Computed values

1. La2YPd2 [P4/mbm, no. 127]: DFT-r2SCAN permittivity at 633 nm (ε1) -3.4, permittivity at 633 nm (ε2) 16
2. Ca2Pd2Ge3 [Cmcm, no. 63]: DFT-r2SCAN permittivity at 633 nm (ε1) 2.5, permittivity at 633 nm (ε2) 15
3. SrPtAsO6 [P312, no. 149]: DFT-r2SCAN permittivity at 633 nm (ε1) 3.1, permittivity at 633 nm (ε2) 1.3
4. Zr6MnGe2 [P-62m, no. 189]: DFT-r2SCAN permittivity at 633 nm (ε1) -0.35, permittivity at 633 nm (ε2) 20